[DFT-r2SCAN] [001]-axis Σ17 (530) STGB in C (A4, diamond structure): minimum C-C separation = 1.47 angstrom